{"compound": "tetragonal LuAu4", "space_group": "I4/m, #87", "method": "r2SCAN", "lattice parameter along the a axis [Å]": 6.696, "lattice constant c [Å]": 4.145, "calculated density [g/cm^3]": 17.21, "⟨dNN⟩ [Å]": 2.959, "shortest interatomic distance [Å]": 2.958}
{"compound": "orthorhombic Cd3HgSe2S2", "space_group": "Amm2, #38", "method": "Stillinger-Weber (force field)", "cell volume per atom [A^3/atom]": 26.3}
{"compound": "cubic perovskite RbMnCl3", "system": "neutral chlorine vacancy defect, cell size N_atoms = 40", "method": "PBEsol", "remark": "doubtful: the run may have ended in a false, metastable or unconverged electronic or spin state", "net spin magnetic moment per cell [μ_B]": 0.000}
{"compound": "(110)-oriented B2 TiRu surface", "space_group": "Pm-3m, #221", "system": "slab thickness = 8.6 Å", "method": "r2SCAN", "density of electronic states g(E) within roughly 0.2 eV on either side of the Fermi level [states/eV per atom]": 0.631}
{"compound": "monoclinic NbPt7", "space_group": "C2/m, #12", "system": "neutral niobium antisite on the platinum site (next to 3 Nb and 9 Pt), cell size N_atoms = 32", "method": "r2SCAN+D3(BJ)-ATM", "density of electronic states g(E) within roughly 0.4 eV on either side of the Fermi level [states/eV per atom]": 0.679}
{"compound": "Ta3WCu4Al4", "space_group": "Cm", "system": "Hf substituting for Ta (next to 7 Al, 5 Cu, 1 Ta and 3 W), 1 in 9", "method": "r2SCAN", "lattice parameter along the a axis [Å]": 8.491, "b lattice parameter [Å]": 5.015, "lattice constant c [Å]": 8.002, "⟨dNN⟩ (dopant site, 16-fold coordination) [Å]": 2.947, "relative change in volume per atom [%]": 0.804}
{"compound": "rhombohedral Co3Zn2Ge2", "space_group": "R-3m, #166", "method": "HSE06", "remark": "doubtful: it includes the strain energy of another functional's geometry", "enthalpy of formation [eV/atom]": 0.09}
{"compound": "NaFeO6I", "space_group": "P312", "system": "(11-20) surface, 5.0 Å film", "method": "r2SCAN", "VBM depth below vacuum [eV]": 6.85}
{"compound": "(010)-oriented orthorhombic InGa4PAs4 surface", "space_group": "Imm2, #44", "system": "slab thickness = 8.1 Å", "method": "PBEsol", "theoretical minimum direct band gap [eV]": 1.020}
{"compound": "CsGeBiBr6", "space_group": "P312", "system": "Se substituting for Br, 1 in 18", "method": "PET-OMat-S (machine-learned potential)", "substitutional energy [eV]": 1.62}
{"compound": "triclinic Ba2Ag2Se3", "space_group": "P-1, #2", "system": "lead substituting for silver (site 2 of 2), 1 of 8 replaced", "method": "SCAN+rVV10", "theoretical largest Eg near the Fermi energy [eV]": 0.996, "theoretical occupied-unoccupied gap [eV]": 0.348}
{"compound": "Al4P2BiAs", "space_group": "I-4", "method": "PBEsol", "remark": "doubtful", "static k value": 12.9}
{"compound": "monoclinic Hf6N5", "space_group": "C2/m, #12", "system": "neutral native hafnium interstitial, in the nitrogen-rich limit, using a cell of 33 atoms", "method": "PBEsol", "formation energy E_f [eV]": 14.08}
{"compound": "(010)-oriented monoclinic Ba2RuO2Se2 surface", "space_group": "C2/m, #12", "system": "slab thickness = 4.0 Å", "method": "r2SCAN", "magnetization M [μ_B/atom]": 0.29}
{"compound": "triclinic TaNbAsP", "space_group": "P1, #1", "system": "silicon substituting for phosphorus (next to 2 Nb and 4 Ta), 1 of 12 replaced", "method": "PET-MAD-S 1.6 (machine-learned potential)", "substitutional energy [eV]": 1.31}
{"compound": "orthorhombic Ca2CdBi2", "space_group": "Cmc2_1, #36", "system": "indium substituting for cadmium, 1 of 6 replaced", "method": "r2SCAN", "remark": "doubtful", "substitutional energy [eV]": 0.69}